[ωB97X-D3(BJ)] gaseous GeF4: molecular dipole moment = 0.00 D
[rev-vdW-DF2] elementary step HCOOH* → CHOH* + O* on (CH3)3CN-covered Mo(110) with 2.9 preadsorbed (CH3)3CN per nm², surface cell area 1.75 nm² (remark: this method missed its lab check on clean surfaces' barriers): activation energy from the adsorbed reactant = 0.38 eV, activation energy of the reverse reaction from the separately adsorbed products = 1.80 eV
[r2SCAN] amorphous In-Ga oxide (In:Ga = 1:5), O atom (bonded to 3 Ga; 2.85 Å from the defect) at interstitial H (charge -1; as a hydroxyl; nearest metals Ga at 2.2 Å, Ga at 2.4 Å, In at 2.7 Å, In at 3.0 Å and Ga at 3.2 Å) (remark: such values missed their lab check; a learned potential made the glass; metals trap two of the electrons, and in HSE06 such forms are almost never as stable as charge +1; includes a lasting rearrangement of the glass): ¹⁷O C_Q = 4.75 MHz, quadrupolar asymmetry = 0.64
[LAK on r2SCAN geometries] BAs (F-43m) with Mg on 6.25% of the B sites (2.3×10²¹ cm⁻³), periodic array of neutral dopants, at the undoped r2SCAN lattice, no spin-orbit coupling (remark: not checked against measurements): spectral weight of the unfolded band at the Fermi surface = 54 %, magnesium admixture in the band at the Fermi energy = 3.7 %, Fermi-surface band character from the original atom on the dopant site, before substitution = 2.8 %
[r2SCAN-D4/SMD//B3LYP-D4] aqueous Si–N hydrolysis of the Si(NH2)2(OH)-NHSiH3 cluster model of SiN_x with water as the attacking species, microsolvated by 4 additional waters, in pure water, associative channel (remark: this method missed its lab check; ωB97M-V's Si-N barriers are far below those from measured etch rates): ΔG‡(25 °C, largest rise from reactants or any earlier minimum) = 46.7 kJ/mol, log10 of the Eyring rate constant per bond (s⁻¹) in pure water at 25 °C = 4.6
[HSE06 + Boltzmann transport with a constant mean free path] Pd3Ta4Te16 (C2/m, monoclinic), r2SCAN-relaxed structure, b < c < a (remark: the same calculation in r2SCAN missed its lab check; without dispersion, so weakly bound layers or chains may lie too far apart; the mean Hall coefficient's sign depends on the scattering that is assumed; may not be converged; so anisotropic that a polycrystal's value can lie far from the mean): 295 K ordinary Hall coeff. (low field, avg. over directions, − for electrons, + for holes) = 10.1 ×10⁻¹⁰ m³/C
[r2SCAN + one-dimensional multiphonon theory with HSE06 coupling] BN (F-43m), B on N's site, net spin 2 μB at charge 0 and 1 μB at charge -1 (remark: the spin is unsure; from an extrapolated curve; other routes probably dominate; such values missed their lab check badly, and real capture can be far faster): direct nonradiative multiphonon electron capture cross section at T = 300 K, initial charge state 0 = 1e-24 cm², hole capture cross-section σ_p at 300 K via direct multiphonon emission, defect charge q = -1 before capture = 1.8e-16 cm²
[r2SCAN+rVV10] hydroxylated (101) face of α-cristobalite SiO2 with 4.9 OH nm⁻² present as single silanols, band of the antisymmetric C-H stretch of CH3 bonded to Si (6 modes per cell) at the reacting site before the step O-SiMe3* + Si2Cl6 → O-Si(SiCl3)Cl2* + SiMe3Cl (earlier: SiMe3(NMe2) binds at O-H and loses NMe2 as HNMe2; SiCl3 = trichlorosilyl), cell area 1.6 nm² (remark: such values missed their lab check in r2SCAN+rVV10): lowest harmonic frequency in the band = 3089 cm^-1, harmonic wavenumber of the highest mode in the band = 3098 cm^-1, harmonic vibrational wavenumber for light polarised along the surface normal = 3097 cm^-1, infrared absorption wavenumber (harmonic approx., in-plane field) = 3091 cm^-1
[r2SCAN+rVV10] a free-standing (011) film of 8 cation layers cut from monoclinic (P21/c) Hf0.5Zr0.5O2, Hf and Zr in alternate planes, with 3 × (O added as a peroxide) on each face per 38 Å² cell (remark: not checked against measurements): cation layer 1 effective coordination number (layers numbered from the higher-vacuum-level side) = 7.2, cation layer 2 effective coordination number (layers numbered from the higher-vacuum-level side) = 6.7, cation layer 3 effective coordination number (layers numbered from the higher-vacuum-level side) = 6.8, cation layer 4 effective coordination number (layers numbered from the higher-vacuum-level side) = 6.7, cation layer 5 effective coordination number (layers numbered from the higher-vacuum-level side) = 6.7, cation layer 6 effective coordination number (layers numbered from the higher-vacuum-level side) = 6.8
[transition-state theory on r2SCAN+rVV10] Si(100)-(2×1), with one H on each dimer atom, reaction Si-H* + Mg(EtCp)2 → Si-Mg(EtCp)* + EtCpH (ligand exchange on a hydrogen-ended surface), 1.18 nm² cell (remark: not checked against measurements): base-10 log of the elementary-step rate constant, in s⁻¹, from the adsorbed initial state at 100 °C = -4.2, base-10 log of the elementary-step rate constant, in s⁻¹, from the adsorbed initial state at 200 °C = -0.6, base-10 log of the elementary-step rate constant, in s⁻¹, from the adsorbed initial state at 300 °C = 1.8, base-10 log of the elementary-step rate constant, in s⁻¹, from the adsorbed initial state at 400 °C = 3.4
[spin-polarized r2SCAN+rVV10 on geometries relaxed without spin] w-Al0.67Sc0.33N(0001) capacitor (Pt(111) electrodes, shorted, V = 0), 8 cation planes thick, ordered alloy with zigzag chains of the rarer cation, fcc Pt strained to fit the film, single domain, with In in place of all the outermost cations at its top interface, at the top electrode (remark: the same calculation in r2SCAN+rVV10 missed its lab check; a band edge is near the Fermi level in r2SCAN+rVV10, so carriers may spill into the film; an interface reacted; includes any change in the interface's bonding): change in the interfacial barrier E_C − E_F on ferroelectric switching (P away from minus toward the electrode) = -0.84 eV
[optB88-vdW//rev-vdW-DF2] the reaction CH3NH* → CH2NH* + H* on Mo/Si-terminated tetragonal MoSi2(110) (remark: the same calculation in rev-vdW-DF2 missed its lab check): activation energy from the adsorbed reactant = 1.03 eV
[r2SCAN+rVV10] β-Si3N4(0001) terminated with 6.0 NH2 and 6.0 NH groups per nm², reaction N-Si(NCO)3* + NH3 → N-Si(NCO)2(NH2)* + HNCO (co-reactant's ligand exchange; following N-H* + Si(NCO)4 → N-Si(NCO)3* + HNCO; the grafted Si is bonded to one NH of the surface), 1.50 nm² supercell: ZPE correction to the activation energy relative to the adsorbed state = -0.05 eV, change in zero-point energy from the separated reactants to the transition state = 0.04 eV, zero-point energy correction to the adsorption energy before reaction = 0.09 eV
[r2SCAN+rVV10 with HSE06 band edges] cristobalite-like germanium diselenide (I-42d, tetragonal), lanthanum-for-germanium substitution (La_Ge), growth conditions chosen to minimise the dopant's formation energy, chemical potentials of -5.53 eV (La) and -0.32 eV (Ge) referenced to the elements (remark: not converged with the cell's size; not checked against measurements): defect formation energy at the valence band maximum (q = +1) = 1.96 eV
[binary-encounter-Bethe (BEB) theory on G0W0 levels//ωB97X-D3(BJ)] gaseous GaMe2(SiCl3), name: dimethyl(trichlorosilyl)gallium (remark: not checked against measurements): electron collisional ionisation rate coefficient in a Maxwellian plasma with kT_e = 2 eV = 4.9e-16 m³/s, electron collisional ionisation rate coefficient in a Maxwellian plasma with kT_e = 3 eV = 4.4e-15 m³/s, electron collisional ionisation rate coefficient in a Maxwellian plasma with kT_e = 5 eV = 3.1e-14 m³/s, electron collisional ionisation rate coefficient in a Maxwellian plasma with kT_e = 10 eV = 1.6e-13 m³/s
[ωB97M-V/SMD//B3LYP-D4] cleavage of the silicon–chlorine bond by aqueous F⁻ on a halogen-etched silicon surface modeled as a Si(SiH3)3–Cl cluster, microsolvated with 1 extra H2O, 1 mol·L⁻¹ etchant, associative (via adduct) (remark: this method missed its lab check; no saddle was found, so a constrained structure stands in for it; with so few waters the separated reactants lie too high, so the etchant seems too reactive): electronic energy change from the separated reactants to the first transition state (forming the Si-F bond) = -23.5 kJ/mol, ΔE(TS2, Si–Cl cleavage) relative to separated reactants = -115.0 kJ/mol
[r2SCAN] interstitial-type N defect near the boundary of non-crystalline SiO2 on non-crystalline InGaZnO4, 1.8 Å into the amorphous InGaZnO4 from interface 2, bonded to 1 Ga + 2 O at charge +3, bonded to 1 In + 1 O + 1 Si + 1 Zn at charge -1 (remark: one site in one model; shallow levels aren't counted; a more oxidized form may be more stable): preferred charge state for a Fermi level at the valence band top of amorphous InGaZnO4 = 3 e, stable charge state with the Fermi level at the conduction band minimum of a-InGaZnO4 = 0.00 e
[harmonic transition-state theory on RPBE//rev-vdW-DF2] the reaction Ir(EtCp)(cod)* → Ir(cyclo[CCH2CH2CHCHCH2CH2CH])(EtCp)* + H* on Ir(100), cod: 1,5-cyclooctadiene: common logarithm of the reaction probability per molecule striking the surface from the gas at 300 °C = -13.1
[r2SCAN on HSE06 geometries] alpha-alumina (R-3c, rhombohedral), palladium-for-aluminum substitution (Pd_Al), charge -2, spin 1/2, about C1 symmetry, nucleus: O with 3 Al at 1.77 to 1.86 Å and 1 Pd at 2.10 Å, 2.1 Å from the atom with the most spin (remark: in a test radical the isotropic part was over 25% off the all-electron value): ¹⁷O A_iso = -18.2 MHz, uniaxial hyperfine constant b of the oxygen-17 nucleus (A∥ = a + 2b) = -6.39 MHz
[LAK on r2SCAN geometries] GaSb:Se (F-43m, N_Se = 5.5×10²⁰ cm⁻³, 3.12% of Sb sites), periodically repeated neutral impurity, at the pure host's r2SCAN+rVV10 lattice constants, SOC not included (remark: the same calculation in HSE06 missed its lab check; the Fermi level is uncertain; the sampled k-points may miss some valleys): E_F relative to the VB edge = 1.092 eV, absorption-edge blueshift = 0.367 eV
[r2SCAN ΔSCF on HSE06 geometries] pseudomorphic Si0.5Ge0.5 on Si(001), Ge atom (bonded to 1 Si at 2.41 Å and 2 Ge at 2.46 to 2.52 Å; 2.1 Å from the defect's centre; 6.2 Å into the Si0.5Ge0.5 from the interface) at a Si vacancy (charge -1; spin moment 1 μB; 4.9 Å into the Si0.5Ge0.5 from the interface) in a stack (remark: atoms' shifts narrowly missed their lab check; one small model of the interface; the mean of any spin-split line): Ge 2p core-level shift relative to the mean binding energy inside defect-free Si0.5Ge0.5 = -0.75 eV
[HSE06] 4H-SiC (P63mc), Al on Si's site next to Mg on Si's site, 4H polytype, charge 0, spin 3/2, on the hexagonal site of Si and the quasi-cubic site of Si, about Cs symmetry, nucleus: Al with 4 C at 1.96 to 1.99 Å, part of the defect, 1.96 Å from the atom with the most spin (remark: the isotropic part lacks core polarization): ²⁷Al principal hyperfine constant A_ii (smallest in magnitude) = -6.74 MHz, intermediate-magnitude principal value of the ²⁷Al hyperfine tensor = -10.0 MHz, principal ²⁷Al hyperfine coupling of largest magnitude = -10.1 MHz
[B3LYP-D4/C-PCM] the second transition state in the aqueous oxidation of the Si-H bond of SiH(NH2)2-H (a cluster model of hydrogen-rich nitride or polysilazane) by H2O2, 3 further explicit waters, etchant at 1 mol/L, multistep oxidation; at this point: 2 H transfers: Si–H distance to the leaving group = 1.477 angstrom, imaginary frequency (absolute value) = 298 cm^-1
[transition-state theory with Eckart tunneling on r2SCAN-D4//ωB97X-D3(BJ)] the gas-phase protolysis AlH(CH3)2 + PH3 → AlH(CH3)(PH2) + CH4 (remark: the same calculation in ωB97M-V missed its lab check on rates): log10(k_∞/cm³ molecule⁻¹ s⁻¹) at 100 °C = -21.6, log10(k_∞/cm³ molecule⁻¹ s⁻¹) at 200 °C = -19.9, log10(k_∞/cm³ molecule⁻¹ s⁻¹) at 300 °C = -18.7, log10(k_∞/cm³ molecule⁻¹ s⁻¹) at 400 °C = -17.8
[PBEsol on HSE06 geometries] m-zirconia, aluminum-for-zirconium substitution neighboring an yttrium-for-zirconium substitution (Al_Zr–Y_Zr), charge -1, spin 1/2, about C1 symmetry, nucleus: Zr with 7 O at 2.05 to 2.28 Å, 6.76 Å from the atom with the most spin (remark: this charge is never the stable one): quadrupole interaction constant eQV_zz/h for zirconium-91 = -23.4 MHz, spin density integrated over the atom's Voronoi cell = 0.001 electrons
[HSE06] germanium (Ge), substitutional gallium atom neighboring a substitutional sulfur atom (Ga_Ge–S_Ge), μ_tot(q = 0) = 1 μB, μ_tot(q = -1) = 0 μB (remark: it has rearranged away from the named sites): ε(0/-1) − E_v = 0.65 eV, E_c − ε(0/-1) = 0.15 eV
[r2SCAN] amorphous mixed oxide of indium, gallium and zinc in the atomic proportions 2:1:2, H atom (of a hydroxyl; nearest O at 0.999 and 1.57 Å; its O has In at 2.06 Å (which has 6 O), In at 2.12 Å (6 O)) at interstitial H (charge -1; as a hydroxyl; nearest metals Zn at 2.6 Å, In at 2.6 Å, In at 2.9 Å, In at 2.9 Å and In at 3.0 Å) (remark: such values missed their lab check, which had only other elements; a learned potential made the glass; it may ionize in a larger cell; metals trap two of the electrons, and in HSE06 such forms are almost never as stable as charge +1): ²H quadrupole coupling constant C_Q = 0.194 MHz, quadrupolar asymmetry = 0.07
[BEEF-vdW on rev-vdW-DF2 geometries] wurtzite ZnO, clean (10-10) surface, ordered monolayer of the thiol C2H6S (R-SH → RS* + H*, R = ethyl, H* on a surface anion), 3.98 molecules/nm², 2 per cell (remark: not checked against measurements): ΔE_rxn per molecule (vs uncoated surface + gas, negative if favourable) = -1.72 eV
[HISS] gallium nitride (GaN), phosphorus-for-nitrogen substitution neighboring a gallium self-interstitial (P_N–Ga_i), μ_tot(q = +2) = 1 μB, μ_tot(q = +1) = 0 μB (remark: one charge is never the lowest (negative U); such values missed their lab check): E_rel (q = +2, from the q = +1 geometry) = 0.95 eV, S (q = +2, from the q = +1 geometry) = 41, effective phonon energy at charge +2, +2/+1 configuration coordinate = 20 meV, E_rel (q = +1, from the q = +2 geometry) = 0.94 eV, S (q = +1, from the q = +2 geometry) = 34, effective phonon energy at charge +1, +2/+1 configuration coordinate = 25 meV
[RPBE] Cu_Sc substitutional defect at the coincidence-site interface of Al3Sc(111) and N-terminated WC-structured TaN(0001), A = 0.87 nm² per solute, coincidence lattice of 1:4 surface meshes, azimuthal rotation 0°, TaN strained by -1.6% and -1.6% (remark: not checked against measurements; an idealized interface, with no sites tried inside the TaN): lowest segregation energy, referenced to a substitutional site in bulk Al3Sc (negative values favour segregation) = -0.37 eV
[DD-r2SCAN] β-Ga2O3 (C2/m), S on O's site next to a vacancy of Ga, in its lowest form at each charge (remark: not checked against measurements): minimum eigenvalue of the elastic dipole tensor P(q = -3), electron chemical potential at the VBM (positive for a defect that expands the host) = -2.7 eV, elastic dipole tensor, middle principal component, q = -3, E_F at VBM, positive if the defect expands the lattice = 11.8 eV, largest principal elastic dipole component, q = -3, Fermi level referenced to and set at the VBM (positive sign for lattice dilation) = 19.2 eV
[r2SCAN with half a core hole] amorphous gallium-zinc oxide (1:5 Ga:Zn), O atom (of a hydroxyl; neighbours Zn at 2.02 Å (which has 4 O), Zn at 2.06 Å (5 O), Zn at 2.06 Å (4 O); H at 0.975 Å; 0.97 Å from the defect) at interstitial H (charge +1; as a hydroxyl; nearest metals Zn at 2.4 Å, Zn at 2.4 Å, Zn at 2.5 Å, Zn at 2.6 Å and Zn at 2.8 Å) (remark: such values missed their lab check; a learned potential made the glass; includes a lasting rearrangement of the glass): ΔE_onset (O K-edge XAS, relative to the same atom without the defect) = 1.62 eV, ΔE_centroid (O K-edge XAS, relative to the same atom without the defect) = 0.97 eV